r2SCAN gives the Au_Pd defect (site 1 of 4) in Fe₂CoPd₉ in P4/mmm, no. 123 (1 of 36 replaced) (remark: doubtful) a substitution energy of 0.08 eV.
optB88-vdW gives Pb substituting for Sn (6-fold site) in SrRuSn3 in I4mm (1 in 15) (remark: doubtful: it includes the strain energy of another functional's geometry) a substitution energy of 0.46 eV.
PBEsol gives the Lu_Y defect in scheelite-type YVO₄ in I4₁/a, no. 88 (1 of 8 replaced) a substitution energy of 0.33 eV.
r2SCAN gives Cu substituting for Zn in Nb4ZnSnC2 in P-6m2 (1 in 4) a substitution energy of 0.71 eV.
rVV10 predicts that Re substituting for Ti in ZrTiSe4 in P2/m (1 in 4) has a substitution energy of 3.50 eV.
LDA predicts that the Bi_S defect in ordered AlTe₀.₂₅Se₀.₅S₀.₂₅ in P3m1, no. 156 (1 of 4 replaced) (remark: doubtful: it includes the strain energy of another functional's geometry) has a substitution energy of 2.78 eV.
r2SCAN predicts that the Sn_Sb defect (site 2 of 2) in ordered Ga₀.₂₅Al₀.₇₅P₀.₅Sb₀.₅ in Cm, no. 8 (1 of 12 replaced) (remark: doubtful) has a substitution energy of 1.14 eV.
LDA gives the Ge_Sn defect in TaSn₂ in P3₂12, no. 153 (1 of 18 replaced) (remark: doubtful: it includes the strain energy of another functional's geometry) a substitution energy of -0.24 eV.
MS0 predicts that the Ti_La defect in rhombohedral perovskite LaAlO₃ (1 of 8 replaced) (remark: doubtful: it includes the strain energy of another functional's geometry) has a substitution energy of 4.15 eV.
PET-MAD-S 1.6 (machine-learned potential) predicts that the Ga_Al defect in Sc₃AlO in Pm3̄m, no. 221 (1 of 8 replaced) has a substitution energy of -0.22 eV.
r2SCAN predicts that the Sr_Mg defect in ilmenite MgTiO₃ (1 of 14 replaced) (remark: doubtful: two programs disagree under PBEsol) has a substitution energy of 0.69 eV.
PET-MAD-S 1.6 (machine-learned potential) predicts that Al substituting for In (site 1 of 2) in a sheet of In2Te3 (1 in 14) (remark: doubtful: the result may have an error that comes from the set-up or the analysis) has a substitution energy of -0.06 eV.
PET-OMat-S (machine-learned potential) gives the Hf_Ni defect in Ni (1 of 27 replaced) a substitution energy of -1.30 eV.
HSE06 predicts that the Ge_As defect in ordered AlP₀.₅As₀.₅ in P6̄m2, no. 187 (1 of 9 replaced) has a substitution energy of 1.42 eV.
r2SCAN predicts that the Ca_Ba defect (site 2 of 2) in Ba₂BiNbO₆ in C2/c, no. 15 (1 of 8 replaced) (remark: doubtful: it includes the strain energy of another functional's geometry) has a substitution energy of 0.32 eV.
r2SCAN predicts that the P_As defect (next to 1 Ga and 3 In) in ordered In₂.₅Ga₀.₅N₂As in P1, no. 1 (1 of 4 replaced) has a substitution energy of -0.30 eV.
MACE-MPA-0 (machine-learned potential) gives the Co_Cd defect in hexagonal CdTe (1 of 18 replaced) a substitution energy of 1.91 eV.
r2SCAN gives the Ga_Zn defect (site 2 of 2) in ordered Hg₀.₅Zn₀.₅Te in P2, no. 3 (1 of 6 replaced) (remark: doubtful) a substitution energy of 0.98 eV.
PBEsol gives Mo substituting for Nb in Hf2Nb2VC5 in R-3m (1 in 8) a substitution energy of 1.25 eV.
HSE06+D3(BJ) gives the Ta_Mo defect (site 1 of 2) in TiMo₂VS₈ in P3m1, no. 156 (1 of 6 replaced) (remark: doubtful: it includes the strain energy of another functional's geometry) a substitution energy of -0.57 eV.
HSE06 predicts that the Ti_V defect in Ba₃V₂O₈ in R3̄m, no. 166 (1 of 4 replaced) (remark: doubtful: it includes the strain energy of another functional's geometry) has a substitution energy of 2.43 eV.
r2SCAN gives the Ga_In defect in SrLa₂InN in P2/m, no. 10 (1 of 6 replaced) a substitution energy of 0.48 eV.
PBEsol predicts that W substituting for V in HfVGa in I4/mmm (1 in 10) has a substitution energy of 0.04 eV.
HSE06 predicts that Co substituting for Mn in Mn2Ni5Si in Pbam (1 in 8) (remark: doubtful: it includes the strain energy of another functional's geometry) has a substitution energy of 0.73 eV.